At the r2SCAN level, F diffusion along the Σ9 (221)[1-10] symmetric tilt grain boundary in fcc Ir (remark: this method missed its lab check) shows a F–V pair migration energy along [1-10] (Ir sites) of 1.72 eV, a F–V pair migration energy along [11-4] (Ir sites) of 2.28 eV, an energy barrier for interstitial fluorine migration parallel to [1-10] of 0.16 eV and an energy barrier for interstitial fluorine migration parallel to [11-4] of 2.85 eV.

According to r2SCAN, a P self-interstitial (P_i) in cubic indium monophosphide (F-43m) (in the q = +3 charge state) (remark: such values missed their lab check, which had only other elements; one k-point can split like atoms by about 0.3 eV) has an initial-state P 2p BE shift vs. pristine bulk (one atom, 0.0 Å from defect center) of 3.20 eV, an initial-state contribution to the P 2p XPS binding-energy shift from the pristine crystal, averaged over 4 atoms 2.4 Å from the defect centre of 1.29 eV, an initial-state contribution to the In 3d XPS binding-energy shift from the pristine crystal, averaged over 6 atoms 3.2 Å from the defect centre of 0.92 eV, an initial-state contribution to the P 2p XPS binding-energy shift from the pristine crystal, averaged over 5 atoms 5.0 Å from the defect centre of 0.64 eV and an initial-state contribution to the In 3d XPS binding-energy shift from the pristine crystal, averaged over 3 atoms 5.2 Å from the defect centre of 0.96 eV.

At the harmonic transition-state theory on optB88-vdW//rev-vdW-DF2 level, the decomposition of HCOOH* into HCOO* and H* over Rh(111) with MeCp preadsorbed at 1.9 × 10¹⁴ cm⁻² (1.57 nm² of surface per periodic cell) (remark: the same calculation in rev-vdW-DF2 missed its lab check on clean surfaces' barriers; any barrier to entering the layer is left out) shows a log10 of the reactive sticking probability at 300 °C, assuming no blocking by the layer of 0.0.

According to LAK on r2SCAN geometries, an O atom (bonded to 1 Ga and 2 Zn; 3.86 Å from the defect) at interstitial H (charge -1; as H on metal; nearest metals In at 2.0 Å, In at 2.0 Å, Ga at 2.6 Å, Zn at 3.2 Å and In at 3.3 Å) in amorphous mixed oxide of indium, gallium and zinc in the atomic proportions 2:3:1 (remark: such values missed their lab check; a learned potential made the glass; usually not the lowest form at this charge) has a ¹⁷O C_Q of 4.30 MHz.

At the ωB97M-V//ωB97X-D3(BJ) level, the gas-phase ligand-exchange reaction MoOCl3 + SiH2Cl2 → MoH(O)Cl2 + SiHCl3 (remark: not checked against measurements) shows a molar reaction enthalpy ΔrH at T = 298 K of -14.0 kJ/mol, a reaction Gibbs energy ΔrG at 100 °C and 1 bar of -12.0 kJ/mol, a reaction Gibbs energy ΔrG at 200 °C and 1 bar of -12.1 kJ/mol, a reaction Gibbs energy ΔrG at 300 °C and 1 bar of -12.2 kJ/mol and a reaction Gibbs energy ΔrG at 400 °C and 1 bar of -12.4 kJ/mol.

According to r2SCAN + one-dimensional multiphonon theory with HSE06 coupling, a F self-interstitial (F_i) in cubic calcium difluoride (spin state with total moment 1 μB for defect charge 0 and 0 μB for defect charge -1) (remark: from an extrapolated curve; near or past the s-wave limit, so it only shows fast capture; such values missed their lab check badly, and real capture can be far faster) has a direct MPE hole capture cross section at 300 K (initial charge -1) of 1.8e-14 cm².

According to a mean-field microkinetic model on r2SCAN+rVV10//rev-vdW-DF2 (worse than guessing on published processes), a thermal Ti(CH3)Cl3–SiH3Cl ALD cycle for TiSi2 on the Si/Ti-terminated (131) face of C54-TiSi2 (a < b < c) (doses: 10 Pa for 2 s then 100 Pa for 10 s, with 5 s purges) (remark: this model missed its lab check; growth from the precursor alone may be false; the model has no sink for the precursor's carbon, so any that stays limits growth; saturation is unsure, as dense layers rebuild the surface; no growth of TiSi2, with solid SiC favoured; that may be false, as this functional puts deposition too far uphill; the outcome rests on a by-product's vapour pressure, which is very unsure) has a net number of Si atoms deposited per unit area per cycle at 200 °C of 0.00 atoms/nm² and a net number of Ti atoms deposited per unit area per cycle at 200 °C of 0.00 atoms/nm².

At the HSE06 level, a Zr dopant on a Si site paired with Na in an interstitial position (Zr_Si–Na_i) in α-quartz silicon(IV) oxide (P3_221) (ground-state configuration in each charge state) (remark: not checked against measurements) shows an E_f(strained) − E_f(unstrained) for q = +1 at EF = E_VBM, hydrostatic ΔV/V0 = -1.5% of 112 meV, an E_f(strained) − E_f(unstrained) for q = +1 at EF = E_VBM, hydrostatic ΔV/V0 = +1.5% of -97 meV, an E_form(ε_biax = -2%) − E_form(ε_biax = 0), (001) plane, q = +1, EF = EV of 351 meV, an E_form(ε_biax = +2%) − E_form(ε_biax = 0), (001) plane, q = +1, EF = EV of -263 meV, a strain-induced shift in formation energy for the lowest-energy defect orientation, uniaxial stress along [100], -1% strain, q = +1, EF = E_VBM of 18 meV and a strain-induced shift in formation energy for the lowest-energy defect orientation, uniaxial stress along [100], +1% strain, q = +1, EF = E_VBM of -119 meV.

According to CCSD(T)//ωB97X-D3(BJ), the gas-phase dissociative electron attachment e⁻ + SbMe2(OSiMe3) → SbMe(OSiMe3) + CH3⁻ (remark: not checked against measurements) has a thermochemical reaction threshold ΔE(0 K) of 2.48 eV.

According to r2SCAN, Ba-substituted m-phase Hf0.25Zr0.75O2 (P21/c) with a Ba cation fraction of 3.12% and a compensating O-vacancy fraction of 1.56% (cell and ions relaxed to zero stress, single Zr24Hf7BaO63 SQS cell) has an orientationally averaged static dielectric constant, clamped cell of 20.0, a lowest eigenvalue of the clamped static dielectric tensor of 16.5, a middle principal static relative permittivity at fixed strain of 21.3 and a largest principal static dielectric constant at fixed strain of 22.1.

At the optB88-vdW//rev-vdW-DF2 level, the decomposition of surface-bound N2O to surface-bound N2 and O on Mo(110) with 8.9 coadsorbed Cl atoms per nm² (1.12 nm² of surface per periodic cell) (remark: the same calculation in rev-vdW-DF2 missed its lab check on clean surfaces' barriers; the layer rearranges into a higher form than its reference, and a lower one may exist; an adsorbed state may be short-lived; the barrier may be far too high, as the path may not begin at the reactant's lowest pose) shows an ETS − EIS, with the adsorbed reactant as initial state of 0.43 eV.

At the PBE0-D3(BJ) on r2SCAN+rVV10 geometries level, the reaction Mg-O + HCl → Mg-Cl + H-O of one molecule with one Mg-O bond in MgSiO3 (amorphous) (at a representative 2.35 Å Mg–O bond, with the attacked Mg coordinated by 6 O, and the leaving O by 1 Si and 3 Mg at 79°, 113° and 126° to that bond) (remark: a learned potential made the glass) shows a theoretical Γ-point band gap of the cell before the molecule is introduced of 6.43 eV.